Computed values

Q: What does DFT-PBEsol give for PdNi2Co2In [P3m1]?
A: The formation enthalpy is 0.07 eV atom⁻¹.